crystal; symmetry; system; theory; remark; result
cubic AgAl₇; Fm3̄m, no. 225; Pd(Ag), substitution level 1/4; PBEsol; -; electronic density of states near the Fermi level (within about 0.4 eV) 0.375 states/eV per atom
trigonal Pt₅NiAl₉; P3m1, no. 156; neutral Va(Al) (site 4 of 9), supercell size: 45 atoms; PBEsol; doubtful; electronic density of states near the Fermi level (within about 0.4 eV) 0.248 states/eV per atom
HfTi4Al2C3; R3m; -; optB86b-vdW; -; electronic density of states near the Fermi level (within about 0.4 eV) 0.360 states/eV per atom
tetragonal Ge₁₃C; I4̄m2, no. 119; neutral Va(Ge) (site 6 of 7), supercell size: 28 atoms; rev-vdW-DF2; -; electronic density of states near the Fermi level (within about 0.4 eV) 0.218 states/eV per atom
cubic V₆CoPd; Pm3̄, no. 200; -; LDA; -; electronic density of states near the Fermi level (within about 0.4 eV) 1.292 states/eV per atom
trigonal ZrTa₄Nb₃N₈; P3m1, no. 156; C(N) (site 7 of 8), 12.5% C substitution; WC; -; electronic density of states near the Fermi level (within about 0.4 eV) 0.297 states/eV per atom
tetragonal Nb₂PtNi; P4/mmm, no. 123; Zn(Ni), substitution level 1/8; optPBE-vdW; -; electronic density of states near the Fermi level (within about 0.4 eV) 0.732 states/eV per atom
orthorhombic LaY₂Ag₆Al₆; Fmmm, no. 69; -; r2SCAN; -; "electronic density of states near the Fermi level (within about 0.4 eV) 0.475 states/eV per atom; YAg₂Al₂–LaAg₂Al₂ mixing energy (I4/mmm endmembers as reference) 0.404 meV per atom"
Co7Pd; P-6m2; -; HSE06; -; "electronic density of states near the Fermi level (within about 0.4 eV) 0.325 states/eV per atom; electron spin polarization in an energy window around EF -46.59 %; largest on-site spin moment 2.138 μ_B"
HfZr3Bi4; Pmmn; neutral Zr-on-Hf antisite, 32-atom cell; BEEF-vdW; -; electronic density of states near the Fermi level (within about 0.4 eV) 0.611 states/eV per atom
Cs3Bi2; C2/c; Sn substituting for Bi, 25% Sn; rMS-RPBEl; -; electronic density of states near the Fermi level (within about 0.4 eV) 0.843 states/eV per atom
orthorhombic Mo₃Ga₃B; Imm2, no. 44; -; HSE12s; -; electronic density of states near the Fermi level (within about 0.4 eV) 0.562 states/eV per atom